Within r²SCAN, LaRuGe2 (space group R-3m) (on the lattice of LaNiGe2) (remark: doubtful) is found to have an unscreened plasma energy averaged over polarisation directions of 4.359 eV, an in-plane Drude plasma frequency of 5.125 eV and an intraband plasma energy for polarisation parallel to the c axis of 2.118 eV. Experimentally, CO2 (solid, Pa-3) has a density of 1595.2 kg/m³ (173.15 K, solid at equilibrium with its vapour). CO2 (space group I-4m2) was studied in r²SCAN, where its theoretical density equals 3.056 g/cm^3, its ⟨d<sub>NN</sub>⟩ equals 1.389 Å, its a equals 7.036 Å, its unit-cell edge length c equals 3.864 Å and its average distance from the C site to its 4 nearest neighbors equals 1.390 Å. Within GGA-PBEsol, Cu<sub>2</sub>CdSiSeTe<sub>3</sub> (space group Cm) is found to have a lowest zone-center optical phonon frequency (negative if imaginary) of 42.12 1/cm. RbLiZnF6 (space group P312) was studied in WC (remark: without LO-TO splitting), where its highest phonon wavenumber at q = 0 (without LO–TO splitting) equals 446 1/cm. Zn3Al (space group C2/m) (+1% biaxial strain in the (010) plane) was studied in r²SCAN (remark: without LO-TO splitting), where its highest phonon wavenumber at q = 0 (without LO–TO splitting) equals 276 1/cm. Ca<sub>4</sub>SSe<sub>3</sub> (space group Pmmm) was studied in r²SCAN (remark: without LO-TO splitting), where its highest phonon wavenumber at q = 0 (without LO–TO splitting) equals 252 1/cm. Within SevenNet-0+D3(BJ) (machine-learned potential), GeSbSe<sub>3</sub> (space group R-3) is found to have a heat of formation of -0.29 eV per atom. Within HSE, HfPt<sub>4</sub>Se<sub>9</sub>Te (space group P3m1) is found to have a calculated E<sub>gap</sub> of 0.00 eV. Within HSE, Y<sub>2</sub>SeH<sub>4</sub> (space group R-3m) is found to have a calculated E<sub>gap</sub> of 1.94 eV. BeCd3S4 (space group I-42m) was studied in HSE, where its heat of formation equals -0.82 eV per atom. Within HSE, CoAl<sub>7</sub> (space group Fm-3m) (on the lattice of CoPd7) is found to have a density of states within about 0.2 eV of the Fermi energy of 0.376 states/eV per atom and a maximum site-projected spin moment of 1.970 Bohr magnetons. KNaAl<sub>2</sub>Po<sub>3</sub>Te (space group C2) was studied in HSE, where its mean nearest-neighbour (NN) distance of sodium for a coordination number of 10 equals 3.632 Å and its mean nearest-neighbour (NN) distance of potassium for a coordination number of 10 equals 3.632 Å. Within LDA, GeSi<sub>3</sub> (space group Pmmn) (+3% biaxial strain in the (001) plane) is found to have an energy difference ΔE with respect to the unstrained lattice of 17.42 meV atom⁻¹ and an average in-plane stress (tensile positive) of 4.358 GPa. AgInSe<sub>2</sub>O<sub>8</sub> (space group C2/m) was studied in GAM, where its average volume per atom equals 15.8 Å³/atom. In<sub>6</sub>NbSbTe<sub>4</sub> (space group C2/m) was studied in HSEsol, where its calculated E<sub>gap</sub> equals 0.00 eV. AgIn2NiBiSb (space group C2) was studied in LDA, where its calculated E<sub>gap</sub> equals 0.00 eV.